First-principles data

- non-crystalline InGaZnO4, O atom (neighbours Ga at 1.93 Å (which has 5 O), Zn at 1.94 Å (4 O), Zn at 2.13 Å (5 O), In at 2.16 Å (6 O)), defect-free, quenched sample 6, 1 eV broadening, energy scale calibrated to ZnO's measured peak: r2SCAN with a full core hole (remark: such values missed their lab check; a learned potential made the glass) O K-edge absorption onset at a cross section of 0.25 Mb 532.24 eV, center of mass of the O K-edge XAS spectrum between 528 and 548 eV 538.86 eV, O K-edge XANES peak energy (peak 1 of 3) 534.6 eV, absorption peak position E_peak at the O K edge (peak 2 of 3) 540.0 eV, energy of the 3rd of 3 absorption maxima at the oxygen K edge 543.4 eV
- amorphous InGaZnO_x (In/Ga/Zn molar ratio 1/2/1), mean spectrum of 8 random O atoms, defect-free, quenched sample 4, 1 eV broadening, energy scale calibrated to ZnO's measured peak: r2SCAN with half a core hole (remark: such values missed their lab check; a learned potential made the glass) O K-edge absorption onset at a cross section of 0.25 Mb 532.19 eV, center of mass of the O K-edge XAS spectrum between 528 and 548 eV 538.89 eV, O K-edge XANES peak energy (peak 1 of 2) 534.8 eV, absorption peak position E_peak at the O K edge (peak 2 of 2) 537.7 eV